First-principles data

Within HSE06 on r2SCAN geometries, an In atom (bonded to 5 O; to 6 O without the defect; 3.27 Å from the defect) at an O vacancy holding one H (charge -1; as H on metal; the missing O was bonded to 2 In and 1 Zn; nearest metals In at 1.9 Å, Zn at 2.2 Å, In at 2.2 Å, Ga at 3.3 Å and Ga at 3.6 Å) in InGaZnO₄ in the amorphous phase (remark: such values missed their lab check, which had only other elements; a learned potential made the glass; it may ionize in a larger cell; metals trap two of the electrons, and in HSE06 such forms are almost never as stable as charge +1; includes a lasting rearrangement of the glass) is found to have a ¹¹⁵In NMR quadrupolar coupling parameter C_Q of -187 MHz. an O vacancy near the interface of HfO₂/SiO₂ on Si(001) (0.7 Å into the amorphous SiO2 from interface 1, the upper (001) face of Si against SiO2, total charge 0, reaction: Si-Si + HF → Si-F + H-Si) was studied in HISS (remark: one path at one site in one model; an end point may not be fully relaxed; not checked against measurements), where its ΔE_TS vs. neutral site + HF(g) equals 1.18 eV and its relative energy of the final state (zero: separated neutral site and HF gas molecule) equals -1.95 eV. gaseous Nb(NtBu)⁺ (triplet, cation of: (tert-butylimido)niobium) was studied in ωB97X-D3(BJ), where its zero-point vibrational energy equals 3.456 eV. Within harmonic transition-state theory on optB88-vdW//rev-vdW-DF2, the reaction SiH2OH* → SiHOH* + H* on Si-terminated tetragonal MoSi2(112) (remark: the same calculation in rev-vdW-DF2 missed its lab check on barriers; the barrier may be too low, as DFT didn't follow the whole path) is found to have a log10 of the forward rate coefficient in s⁻¹ at 200 °C of 5.9, a log10 of the forward rate coefficient in s⁻¹ at 300 °C of 7.2, a log10 of the forward rate coefficient in s⁻¹ at 400 °C of 8.1 and a 300 °C reverse rate constant per site at unit coverages, log10(k/s⁻¹) of 4.3. Within r2SCAN, Al substituting for Sc at the Σ5 (210)[001] symmetric tilt grain boundary in L1_2-Al₃Sc (interface area per antisite atom A = 1.12 nm²) (remark: not checked against measurements; the antisite atom relaxes over 1 Å off that site) is found to have a ΔE_seg for the lowest-energy segregation site, bulk Al₃Sc substitutional reference (negative = attractive) of -0.44 eV. gaseous SiOI (name: iodooxosilicon) was studied in ωB97X-D3(BJ), where its distance between the silicon and oxygen atoms equals 1.518 Å, its distance between the silicon and iodine atoms equals 2.440 Å and its θ(I–Si–O) equals 125 degrees. Within r2SCAN on r2SCAN+rVV10 geometries, one CO molecule in non-crystalline silicon oxycarbide containing 9 atom % C but no H (simulation cell Si₄₂C₁₀O₆₄) (within a ring of 6 Si, 1 C and 5 O at a single cell's bottleneck, centred 1.78 Å from the nearest atom of the undeformed glass, tightest contact 2.30 Å from C to O) (remark: not checked against measurements; the glass is a bond-switching model; for the intact gas, which may also react with the glass) is found to have an E_TS − E_gas for permeation (TS: highest point of the easiest path through the glass, gas: free-gas reference state) of 2.82 eV and an energy barrier for diffusion along the easiest path through the glass (highest point minus lowest-energy site) of 2.94 eV. the H-elimination step cyclo[CH(CH₂CH₃)CH₂CH₂CH₂CH₂CH₂]* → cyclo[C(CH₂CH₃)CH₂CH₂CH₂CH₂CH₂]* + H* on an Ru(101̄5) slab was studied in rev-vdW-DF2, where its r(C···H) of the scissile bond in the transition structure equals 1.48 Å, its abs(ν_imag) at the TS, rigid slab equals 839 cm-1, its q_Bader(ads) at the TS equals -0.03 e and its ZPE(TS) − ZPE(reactant state) equals -0.19 eV. a pair of neutral Ar and Zn atoms in vacuum (spin-polarized (unrestricted), lowest state found) was studied in scalar-relativistic r2SCAN, where its N↑ − N↓ at 3 Å separation equals 0.00, its N↑ − N↓ at 3.25 Å separation equals 0.00 and its N↑ − N↓ at 3.5 Å separation equals 0.00. Within ωB97M-V//r2SCAN+rVV10 with a CCSD(T) cluster correction, the reaction NH2* + pyrrole → NC4H4* + NH3 on non-crystalline Si₃N₄ with 4.3 surface NH₂ and 4.3 surface NH per square nanometer (in-plane cell area 1.16 nm²) (remark: not checked against measurements; its edge-sharing tetrahedra may be unusually reactive; one patch of a glass that a learned potential made; the slab has a lower form) is found to have a reaction energy from the separated reactants to the adsorbed products of -0.66 eV, a ΔE_rxn (separated reactants → separated products) of -0.45 eV and a byproduct desorption energy, E_des of 0.21 eV. A C atom (bonded to 3 H and Al) of intact adsorbed AlMeCl2 on amorphous SiO₂ with 4.1 OH groups/nm² (surface coverage 0.69 nm⁻²) was studied in r2SCAN+rVV10 (remark: one small patch, and a learned potential made the glass; the surface is metastable, as it has a lower form), where its internuclear distance of the carbon-hydrogen bond equals 1.09 Å, its internuclear distance of the carbon-aluminum bond equals 1.93 Å and its vertical position with respect to the top non-H surface atom prior to adsorption equals 2.2 Å. Within optB88-vdW//rev-vdW-DF2, the dissociation of CHOH* into COH* and H* on N-terminated ε-TaN(101̄1) (remark: the same calculation in rev-vdW-DF2 missed its lab check) is found to have an E_a from the adsorbed reactant of 0.74 eV.